Calculated properties

With DD-RSH-CAM, we obtain for a Ni interstitial defect (Niᵢ) in MgAl₂O₄ spinel (remark: a lower state may be missing; less sure for a partly filled d or f shell; the host's gap may be too wide; this method missed its lab check) a (2+/+) defect level above the top of the valence band of 6.45 eV, a (2+/+) defect level below the bottom of the conduction band of 2.79 eV, a (+/0) defect level above the top of the valence band of 8.07 eV, a (+/0) defect level below the bottom of the conduction band of 1.17 eV, a (0/-) defect level above the top of the valence band of 8.42 eV and a (0/-) defect level below the bottom of the conduction band of 0.81 eV. With r2SCAN with HSE06 band edges, we obtain for a Sr-on-Ga substitution (Sr_Ga) in cubic GaP (remark: not converged with the cell's size; this method missed its lab check) a (+/0) defect level above the top of the valence band of 0.26 eV and a (+/0) defect level below the bottom of the conduction band of 2.00 eV. With rev-vdW-DF2, we obtain for free-standing hexagonal BN monolayer with one N atom replaced by Hf (remark: its spin or shape changed in this method; such values missed their lab check) a (2+/+) defect level above the top of the valence band of -1.74 eV and a (+2/+1) charge transition level relative to the vacuum level of -7.71 eV. Calculations on a Pd-on-Hf substitution (Pd_Hf) in Hf1 O4 Zr1 [P2₁] (ordered alloy) with DD-RSH-CAM (remark: less sure for a partly filled d or f shell) yield a (+/0) defect level above the top of the valence band of 1.69 eV, a (+/0) defect level below the bottom of the conduction band of 5.03 eV, a (0/-) defect level above the top of the valence band of 2.39 eV, a (0/-) defect level below the bottom of the conduction band of 4.33 eV, a (-/2-) defect level above the top of the valence band of 2.92 eV and a (-/2-) defect level below the bottom of the conduction band of 3.80 eV. With r2SCAN+rVV10 with HSE06 band edges, we obtain for a Cl interstitial defect (Clᵢ) in Al2 As1 Sb1 [P-4m2] (ordered alloy) (remark: a lower state may be missing; spin-orbit coupling matters here, and is left out) a (+/-) defect level above the top of the valence band of 0.56 eV and a (+/-) defect level below the bottom of the conduction band of 0.77 eV. Calculations on a F-on-Sb substitution (F_Sb) in Al4 As1 Sb3 [P-43m] (ordered alloy) with DD-RSH-CAM (remark: spin-orbit coupling matters here, and is left out; a charge may not be stable) yield a (0/2-) defect level above the top of the valence band of 1.34 eV and a (0/2-) defect level below the bottom of the conduction band of 0.14 eV. Calculations on (CH)_Se defect in isolated 1L 1T-ZrSe₂ with dielectric-dependent range-separated hybrid r2SCAN (remark: such values missed their lab check) yield a (+/-) defect level above the top of the valence band of 0.47 eV, a (+/-) defect level below the bottom of the conduction band of 1.35 eV and a (+1/-1) charge transition level relative to the vacuum level of -6.03 eV. With r2SCAN+rVV10 on r2SCAN geometries, we obtain for an additional germanium atom in the amorphous AlN matrix (mean over the most stable site of each cell) (remark: not checked against measurements; a learned potential made the glass) a (2+/0) defect level above the top of the valence band of 1.30 eV.